ωB97M-V/C-PCM//B3LYP-D4 run on rupture of the Ge–N bond of GeF₃-NHGe(OH)₃ (a molecular model of the oxidised surface of germanium nitride) by the HF₂⁻ anion in water, 3 extra explicit H2O, [etchant] = 1 M, associative pathway (remark: this method missed its lab check; the change with temperature is unreliable) finished: log10 of the Eyring rate per bond in s⁻¹ (80 °C, 1 mol/L of etchant) = 7.0
r2SCAN-D4/SMD//B3LYP-D4 run on acid hydrolysis of the Si–O bond in the SiO₂ cluster model Si(OSiH₃)₂(OH)-OH by aqueous H₃O⁺, 3 extra explicit H2O, [etchant] = 1 M, associative pathway (remark: this method missed its lab check; the change with temperature is unreliable; probably too high, as the hydronium must stay beside the bond) finished: log10 of the Eyring rate per bond in s⁻¹ (80 °C, 1 mol/L of etchant) = 0.5, log10 of the Eyring rate per bond in s⁻¹ (160 °C, 1 mol/L of etchant) = 1.1
LC-ωPBE-D3(BJ)/SMD//B3LYP-D4 run on HF-mediated Ga–O bond scission in the Ga₂O₃ model cluster GaCl₂(H₂O)-OGa(OH)₂(H₂O) in water, pathway with the entering group first bound to the metal, at 1 M etchant with 3 more explicit waters (remark: this method missed its lab check; the change with temperature is unreliable; the metal has fewer neighbors than in many solids, so may react far more easily than its film; the metal may hold too few waters; ωB97M-V's barriers on metals are below measured ones; forms with a further bridge, which can be much lower, were left out) finished: log10 of the Eyring rate per bond in s⁻¹ (80 °C, 1 mol/L of etchant) = 8.0
ωB97M-V/C-PCM//B3LYP-D4 run on Ti-O bond-breaking reaction in wet etching of Ti silicate by aqueous HCl (cluster model Ti(OSiH₃)₂(OH)-OSiH₃), reactants plus 3 explicit H2O, preformed etchant complex conc. 1 M, incoming group attaches to the metal first (remark: this method missed its lab check; the change with temperature is unreliable; the metal has fewer neighbors than in many solids, so may react far more easily than its film; the metal may hold too few waters; ωB97M-V's barriers on metals are below measured ones; forms with a further bridge, which can be much lower, were left out) finished: log10 of the Eyring rate per bond in s⁻¹ (80 °C, 1 mol/L of preassociated etchant) = 3.6
LC-ωPBE-D3(BJ)/SMD//B3LYP-D4 run on the aqueous cleavage of the Si-O bond of SiF2-O in the ring SiF2O(SiH2O) (a cluster model of strained SiO2) by F⁻, 3 further explicit waters, etchant at 1 mol/L, associative path (remark: this method missed its lab check; the change with temperature is unreliable; rough, as its top isn't a saddle) finished: log10 of the Eyring rate per bond in s⁻¹ (80 °C, 1 mol/L of etchant) = 6.0
ωB97M-V/C-PCM//B3LYP-D4 run on OH⁻-mediated Si–O bond scission in aqueous SiF₃-OZr(OH)₃ (a molecular model of zirconium silicate), 3 extra explicit H2O, [etchant] = 1 M, associative pathway (remark: this method missed its lab check; the change with temperature is unreliable; the metal has fewer neighbors than in many solids, so may react far more easily than its film; the metal may hold too few waters; forms with a further bridge, which can be much lower, were left out) finished: log10 of the Eyring rate per bond in s⁻¹ (80 °C, 1 mol/L of etchant) = 5.9
PBE0-D3(BJ)/SMD//B3LYP-D4 run on aqueous oxidation of the Si-H bond of SiH3-H by peracetic acid with HF, 3 additional explicit water molecules, 1 M preassociated etchant, single-step oxidation (remark: this method missed its lab check; the change with temperature is unreliable) finished: log10 of the Eyring rate per bond in s⁻¹ (80 °C, 1 mol/L of preassociated etchant) = -5.5
ωB97M-V/C-PCM//B3LYP-D4 run on cleavage of the Si-O bond in Si(CF₃)(OH)₂-OSiH₃ by aqueous OH⁻, a cluster model for low-k dielectrics and silane monolayers, 3 extra explicit H2O, [etchant] = 1 M, associative pathway (remark: this method missed its lab check; the change with temperature is unreliable) finished: log10 of the Eyring rate per bond in s⁻¹ (80 °C, 1 mol/L of etchant) = 6.5
LC-ωPBE-D3(BJ)/SMD//B3LYP-D4 run on acid hydrolysis of the Si–O bond in the SiO₂ cluster model Si(OH)₂F-OSi(OH)₃ by aqueous H₃O⁺, no explicit water beyond the model, etchant concentration 1 mol·L⁻¹, associative mechanism (remark: this method missed its lab check; the change with temperature is unreliable; with so few waters the barrier may be far off) finished: log10 of the Eyring rate per bond in s⁻¹ (80 °C, 1 mol/L of etchant) = -1.5, log10 of the Eyring rate per bond in s⁻¹ (160 °C, 1 mol/L of etchant) = 0.2
LC-ωPBE-D3(BJ)/SMD//B3LYP-D4 run on the aqueous cleavage of the Si-N bond of Si(NH2)2(OH)-NHSiH3 (a cluster model of silicon nitride) by HF, 6 further explicit waters, etchant at 1 mol/L, associative path (remark: this method missed its lab check; the change with temperature is unreliable; probably overstates the barrier, as another protonated group would leave first; ωB97M-V's Si-N barriers are far below those from measured etch rates) finished: log10 of the Eyring rate per bond in s⁻¹ (80 °C, 1 mol/L of etchant) = 7.0
ωB97M-V/C-PCM//B3LYP-D4 run on oxidation of the Si–Ge bond in the SiGe cluster model SiH(OH)₂-GeH₃ by H₂SO₅ in aqueous solution, stepwise oxidation mechanism, with 3 additional explicit waters, etchant as a preformed complex at 1 M (remark: this method missed its lab check; the change with temperature is unreliable; ωB97M-V's barriers for Ge and SiGe are far above those from measured etch rates) finished: log10 of the Eyring rate per bond in s⁻¹ (80 °C, 1 mol/L of preassociated etchant) = -1.2, log10 of the Eyring rate per bond in s⁻¹ (130 °C, 1 mol/L of preassociated etchant) = -0.6
LC-ωPBE-D3(BJ)/SMD//B3LYP-D4 run on the aqueous cleavage of the Si-Si bond of SiH(OH)2-SiH3 (a cluster model of silicon) by acid hydrolysis with H3O⁺, 3 further explicit waters, etchant at 1 mol/L, direct path with no adduct (remark: this method missed its lab check; the change with temperature is unreliable; probably too high, as the hydronium must stay beside the bond) finished: log10 of the Eyring rate per bond in s⁻¹ (80 °C, 1 mol/L of etchant) = -12.2, log10 of the Eyring rate per bond in s⁻¹ (160 °C, 1 mol/L of etchant) = -9.4
r2SCAN-D4/SMD//B3LYP-D4 run on reaction Si(OH)₃-OH + H2O (Si–O cleavage, aq), 1 further explicit water, in pure water, associative path (remark: this method missed its lab check; the change with temperature is unreliable) finished: log10 of the Eyring rate per bond in s⁻¹ (80 °C, in pure water) = -2.3, log10 of the Eyring rate per bond in s⁻¹ (160 °C, in pure water) = -1.0
r2SCAN-D4/SMD//B3LYP-D4 run on Si nitride Si-N scission by H₃PO₄ (Si(NH₂)₃-NH₂ cluster, aqueous phase), 4 extra explicit H2O, [etchant] = 1 M, associative pathway (remark: this method missed its lab check; the change with temperature is unreliable; ωB97M-V's Si-N barriers are far below those from measured etch rates) finished: log10 of the Eyring rate per bond in s⁻¹ (80 °C, 1 mol/L of etchant) = 5.3, log10 of the Eyring rate per bond in s⁻¹ (160 °C, 1 mol/L of etchant) = 6.6
ωB97M-V/C-PCM//B3LYP-D4 run on Si–Si cleavage through NH₃-assisted water attack on SiH(SiH₃)(OH)-SiH₃ (a molecular model of silicon) in aqueous solution, 3 extra explicit H2O, [etchant] = 1 M, associative pathway (remark: this method missed its lab check; the change with temperature is unreliable) finished: log10 of the Eyring rate per bond in s⁻¹ (80 °C, 1 mol/L of etchant) = 3.5
PBE0-D3(BJ)/SMD//B3LYP-D4 run on oxidation of the Si–Ge bond in SiH₃-GeH₃ (a cluster model of SiGe) by aqueous H₂O₂ in the presence of NH₃, stepwise oxidation mechanism, with 3 additional explicit waters, etchant as a preformed complex at 1 M (remark: this method missed its lab check; the change with temperature is unreliable; ωB97M-V's barriers for Ge and SiGe are far above those from measured etch rates) finished: log10 of the Eyring rate per bond in s⁻¹ (80 °C, 1 mol/L of preassociated etchant) = 0.6
LC-ωPBE-D3(BJ)/SMD//B3LYP-D4 run on hydrolysis of the Si–O bond in the SiO₂ cluster model Si(OH)₂F-OSiH₃ by H2O in aqueous solution, 2 additional explicit water molecules, pure water, associative mechanism (remark: this method missed its lab check; the change with temperature is unreliable) finished: log10 of the Eyring rate per bond in s⁻¹ (80 °C, in pure water) = 2.2, log10 of the Eyring rate per bond in s⁻¹ (160 °C, in pure water) = 2.3
PBE0-D3(BJ)/SMD//B3LYP-D4 run on HF-mediated Si–Ge bond scission in the SiGe model cluster Si(GeH₃)(OH)₂-GeH₃ in water, 4 extra explicit H2O, [etchant] = 1 M, associative pathway (remark: this method missed its lab check; the change with temperature is unreliable; ωB97M-V's barriers for Ge and SiGe are far above those from measured etch rates) finished: log10 of the Eyring rate per bond in s⁻¹ (80 °C, 1 mol/L of etchant) = 3.0
ωB97M-V/C-PCM//B3LYP-D4 run on aqueous In(NH₂)₂(NH₃)-NHIn(NH₂)₂(NH₃) + HF₂⁻ reaction (In–N cleavage, InN cluster model), pathway with the entering group first bound to the metal, at 1 M etchant with 3 more explicit waters (remark: this method missed its lab check; the change with temperature is unreliable; the metal has fewer neighbors than in many solids, so may react far more easily than its film; the metal may hold too few waters; ωB97M-V's barriers on metals are below measured ones; forms with a further bridge, which can be much lower, were left out) finished: log10 of the Eyring rate per bond in s⁻¹ (80 °C, 1 mol/L of etchant) = 5.2
PBE0-D3(BJ)/SMD//B3LYP-D4 run on the aqueous cleavage of the Ge-O bond of Ge(OH)F2-OSiH3 (a cluster model of SiGe's oxide) by HF with H3O⁺, 3 further explicit waters, etchant at 1 mol/L, its parts already together, associative path (remark: this method missed its lab check; the change with temperature is unreliable) finished: log10 of the Eyring rate per bond in s⁻¹ (80 °C, 1 mol/L of preassociated etchant) = 5.7
PBE0-D3(BJ)/SMD//B3LYP-D4 run on aqueous hydrolysis of the silicon–nitrogen bond by H2O in silicon nitride modeled as the SiF₃-NHSiF₃ cluster, 3 additional explicit water molecules, pure water, associative mechanism (remark: this method missed its lab check; the change with temperature is unreliable; ωB97M-V's Si-N barriers are far below those from measured etch rates) finished: log10 of the Eyring rate per bond in s⁻¹ (80 °C, in pure water) = 7.7, log10 of the Eyring rate per bond in s⁻¹ (160 °C, in pure water) = 7.2
LC-ωPBE-D3(BJ)/SMD//B3LYP-D4 run on the aqueous oxidation of the Ge-Ge bond of GeH2(GeH3)-GeH3 (a cluster model of germanium) by HO2⁻, 6 further explicit waters, etchant at 1 mol/L, one-step oxidation (remark: this method missed its lab check; the change with temperature is unreliable; ωB97M-V's barriers for Ge and SiGe are far above those from measured etch rates) finished: log10 of the Eyring rate per bond in s⁻¹ (80 °C, 1 mol/L of etchant) = -11.2
ωB97M-V/C-PCM//B3LYP-D4 run on aqueous-phase Ge–Si bond scission by HF + H₃O⁺ in the SiGe model cluster Ge(OH)₃-SiH₃, associative reaction path, 1 M etchant as a preformed complex, 3 added explicit waters (remark: this method missed its lab check; the change with temperature is unreliable; ωB97M-V's barriers for Ge and SiGe are far above those from measured etch rates) finished: log10 of the Eyring rate per bond in s⁻¹ (80 °C, 1 mol/L of preassociated etchant) = -19.2
r2SCAN-D4/SMD//B3LYP-D4 run on reaction of the F⁻ anion with Si(GeH₃)(OH)₂–GeH₃ (model compound for SiGe) that cleaves the Si–Ge linkage in water, no explicit water beyond the model, etchant concentration 1 mol·L⁻¹, associative mechanism (remark: this method missed its lab check; the change with temperature is unreliable; with so few waters the barrier may be far off; ωB97M-V's barriers for Ge and SiGe are far above those from measured etch rates) finished: log10 of the Eyring rate per bond in s⁻¹ (80 °C, 1 mol/L of etchant) = 9.2